| formula | symmetry | functional | result |
|---|---|---|---|
| K3Mn2Br3Cl4 | Immm, No. 71 | r2SCAN+U+rVV10 | shortest Mn–Cl bond length 2.46 Å; shortest Mn–Br bond length 2.66 Å; shortest K–Cl bond length 3.05 Å; shortest K–Br bond length 3.34 Å |
| Cd4CrPaO8 | R3m | r2SCAN+U | shortest Cr–O bond length 1.96 Å; shortest Pa–O bond length 2.06 Å; shortest Cd–O bond length 2.14 Å |
| Y2RuIr | Fm-3m, No. 225 | r²SCAN | shortest Y–Ir bond length 2.95 Å; shortest Y–Ru bond length 2.95 Å |
| Ni4PdPt5 | Pmmm, No. 47 | r²SCAN | shortest Ni–Pt bond length 2.62 Å; NN Pd–Pd separation 2.72 Å |
| MoCr2Ge | Ama2, No. 40 | r²SCAN | NN Cr–Cr separation 2.37 Å; shortest Mo–Cr bond length 2.38 Å; shortest Cr–Ge bond length 2.63 Å |
| Ba6P2NSe | P21/c | r2SCAN+rVV10 | shortest Ba–N bond length 2.72 Å; shortest Ba–Se bond length 3.17 Å; shortest Ba–P bond length 3.22 Å |
| Nb5VW2 | I4/mmm, No. 139 | r²SCAN | shortest Nb–W bond length 2.78 Å; NN Nb–Nb separation 2.82 Å; shortest Nb–V bond length 2.82 Å |
| AgZn3Al3 | P6_3/m, No. 176 | r²SCAN | NN Zn–Zn separation 2.72 Å; shortest Ag–Al bond length 2.74 Å |
| ScHfInAl | P4mm, No. 99 | r²SCAN | shortest Hf–Al bond length 2.94 Å; shortest Sc–Al bond length 2.99 Å; NN In–In separation 3.05 Å |
| GaCmI | P-3m1, No. 164 | r2SCAN+rVV10 | NN Ga–Ga separation 2.52 Å; nearest-neighbour Ga–Cm separation 2.98 Å; shortest Cm–I bond length 3.18 Å |
| HfZrSi2 | Amm2, No. 38 | r²SCAN | NN Si–Si separation 2.43 Å; shortest Hf–Si bond length 2.72 Å; shortest Zr–Si bond length 2.72 Å |
| La2Cu4InGe3 | P-4m2 | r²SCAN | shortest Cu–Ge bond length 2.41 Å; shortest Cu–In bond length 2.60 Å; shortest La–Ge bond length 3.22 Å |
| Ba2NiPdN | P4/mmm, No. 123 | r²SCAN | shortest Ni–N bond length 1.76 Å; shortest Ba–N bond length 2.85 Å; shortest Ba–Pd bond length 3.35 Å |
| IrSeCl | P3m1, No. 156 | r2SCAN+rVV10 | shortest Ir–Se bond length 2.41 Å; shortest Ir–Cl bond length 2.53 Å |
| La6PaO12 | R-3, No. 148 | r²SCAN | shortest Pa–O bond length 2.19 Å; shortest La–O bond length 2.37 Å |
| C18H28CoN6O12 | P-1, No. 2 | r2SCAN+rVV10 | shortest H–O bond length 0.97 Å; shortest N–H bond length 1.06 Å; shortest H–C bond length 1.09 Å; shortest C–O bond length 1.24 Å; shortest N–C bond length 1.33 Å; shortest N–Co bond length 2.07 Å |